formula & case & method & remark & molecular ΔE_ads (negative for binding) [eV] \\
\hline
clean TiN(100) & tricarbonyl(1,3-cyclohexadiene)ruthenium adsorbed on a full inhibitor layer of trimethoxy(propyl)silane (bound by Si(nPr)(OMe)3 → SiC5H13O2* + CH3O*; 1.7 per nm²), lateral cell area: 1.78 nm² & r2SCAN+rVV10 & not checked against measurements & -0.67 \\
bare W(110) & MoCl5 adsorbed on a full inhibitor layer of acetone (bound by acetone → C3H5O* + ½ H2; 4.7 per nm²), 1.48 nm² cell & rev-vdW-DF2//r2SCAN+rVV10 & not checked against measurements; the adsorbed precursor is ionized, so this holds only at about one per cell & -1.53 \\
amorphous SiO₂ with 4.1 OH/nm² & bis(hexafluoroacetylacetonato)copper adsorbed on a full inhibitor layer of (dimethylamino)trimethylsilane (bound by SiMe3(NMe2) + H* → SiC3H9* + C2H7N; 2.8 per nm²), lateral cell area: 1.45 nm² & r2SCAN+rVV10 & not checked against measurements; crowded by its periodic images; one patch of a glass that a learned potential made; the slab has a lower form & -0.87 \\
hydroxylated monoclinic HfO₂(1̄11) slab with a terminal OH density of 2.3 nm⁻² and a bridging OH density of 2.3 nm⁻² & MoO2Cl2 adsorbed on a full inhibitor layer of butanethiol (bound by BuSH + OH* → C4H9S* + H2O; 3.8 per nm²), less one molecule per cell,, lateral cell area: 1.31 nm² & HSE06-D3(BJ)//r2SCAN+rVV10 & not checked against measurements & -2.21 \\
bare Cu(111) & tetrakis(dimethylamido)hafnium adsorbed on a full inhibitor layer of isopropanol (bound by iPrOH → C3H7O* + ½ H2; 3.4 per nm²), less one molecule per cell,, 1.48 nm² cell & r2SCAN+rVV10 & not checked against measurements & -0.99 \\
bare Ru(0001) & H2 adsorbed on a full inhibitor layer of butanoic acid (bound by nPrCOOH → C4H7O2* + ½ H2; 6.3 per nm²), 1.57 nm² cell & rev-vdW-DF2//r2SCAN+rVV10 & r2SCAN+rVV10 missed its lab check on layers' densities and losses & -0.36 \\